DFT results

SrCuCo2F8(010) surface in Cmmm, thickness t = 10.8 Å by HISS → E_vac − E_CBM 4.44 eV
CsRb2LaF6(010) surface in C2/m, thickness t = 7.0 Å by vdW-DF3-opt1 → E_vac − E_CBM 1.58 eV
MnPt3O8, neutral Pt vacancy in a sheet, calculated in a cell of 36 atoms by r2SCAN+rVV10 (remark: not the ground state) → E_vac − E_CBM 7.56 eV
Ag2ZnIn2S5(010) surface in Cm, thickness t = 7.9 Å by r2SCAN meta-GGA → E_vac − E_CBM 4.40 eV
Sr3CoC3N3(0001) surface in P6_3/m, thickness t = 5.3 Å by r2SCAN+rVV10 → E_vac − E_CBM 1.72 eV
Sn2O3 (ditin trioxide) in C2/m, 2D sheet, 1 layer thick by rVV10 → E_vac − E_CBM 3.75 eV
LiSn3BiTe5 in R3m, (11-20) surface, 8.8 Å film by DFT (PBEsol) → E_vac − E_CBM 4.02 eV
Bi2Se2Te, sheet by HSE06 hybrid DFT (remark: doubtful) → E_vac − E_CBM 4.45 eV
CuAlSTe(010) surface in Cc, thickness t = 15.9 Å by HSE06 hybrid DFT → E_vac − E_CBM 3.75 eV
ordered Mg0.5Zn0.5O(100) surface in P-4m2, thickness t = 11.3 Å by PBEsol+D3(BJ) → E_vac − E_CBM 3.74 eV
Rb2MgClBr3 in Immm, (100) surface, 10.0 Å film by r2SCAN meta-GGA → E_vac − E_CBM 1.57 eV
KCl2(010) surface in C2/m, thickness t = 10.8 Å by HSE06 hybrid DFT → E_vac − E_CBM 3.03 eV
SnGe2 in Cmcm, (001) surface, 3.4 Å film, hydrogen-capped by r2SCAN meta-GGA → E_vac − E_CBM 4.10 eV
KZnP, thin (11-20)-oriented layer, thickness ≈ 8 Å by N12 → E_vac − E_CBM 2.06 eV
BeHg3S4(100) surface in I-42m, thickness t = 5.6 Å by DFT (PBEsol) → E_vac − E_CBM 4.96 eV
ScBi2SbTe6 in Pm, sheet, 2 layers by r2SCAN+rVV10 (remark: doubtful) → E_vac − E_CBM 4.84 eV
LuAgTe2(11-20) surface in P-3m1, thickness t = 10.6 Å by HLE17 (remark: doubtful: the run may have ended in a false, metastable or unconverged electronic or spin state) → E_vac − E_CBM 4.58 eV
Pb3O4 in Pbam, (100) surface, 13.6 Å film by r2SCAN meta-GGA → E_vac − E_CBM 4.68 eV
AlTe (aluminium monotelluride) in C2/m, 2D sheet, 1 layer thick by DFT-LDA → E_vac − E_CBM 3.41 eV
K2TlBr3 in Immm, (001) surface, 13.9 Å film by DFT (PBEsol) → E_vac − E_CBM 1.46 eV
rhombohedral NdOF in R-3m, (0001) surface, 6.5 Å film by HISS → E_vac − E_CBM 1.20 eV
RhPCl2, As-for-P substitution in a sheet, 1 out of 9 by r2SCAN meta-GGA (remark: doubtful) → E_vac − E_CBM 5.22 eV
Sn2Te5(010) surface in C2/m, thickness t = 10.7 Å by HSE06 hybrid DFT → E_vac − E_CBM 3.92 eV
Pd2GeO6, neutral O vacancy (next to 3 Pd) in a sheet, calculated in a cell of 27 atoms by DFT-LDA (remark: doubtful) → E_vac − E_CBM 7.09 eV